Calculated properties

## Cu diffusion along the Σ13 (510)[001] symmetric tilt grain boundary in fcc Al
DFT-PBEsol results
remark: the same calculation in r2SCAN missed its lab check
solute segregation energy from the preferred site in bulk aluminum (negative for binding): -0.58 eV

## substitutional Ni on the Ta site 3.7 Å below the N-terminated ε-TaN(10$\bar{1}$1) surface
r2SCAN+rVV10 on rescaled rev-vdW-DF2 geometries results
remark: the same calculation in rev-vdW-DF2 missed its lab check on pure metals
energy change on replacing one Ta with Ni (solid Ta and ferromagnetic solid Ni reservoirs): 4.45 eV

## AlN, defect pair of carbon substituting for nitrogen and boron substituting for aluminum, charge 0, spin 1/2, about C1 symmetry, nucleus: N with 4 Al at 1.87 to 1.90 Å, 3.04 Å from the atom with the most spin
r2SCAN on HSE06 geometries results
remark: in a test radical the isotropic part was over 25% off the all-electron value
a$_{iso}$(¹⁴N): 7.79 MHz
¹⁴N anisotropic hyperfine constant b (A∥ = a + 2b): 2.92 MHz

## Cl on O's site in amorphous In-Ga-Zn oxide (In:Ga:Zn = 2:3:1), at an O site originally bonded to Ga at 1.88 Å, Ga at 2.02 Å, Zn at 2.12 Å, In at 2.22 Å
HSE06 (relaxed in HSE06) results
remark: a learned potential made the glass; not checked against measurements; one site in one model; one of its charges may have a lower form; includes a lasting rearrangement of the glass
(+1/-1) level's depth below the conduction band minimum: -0.73 eV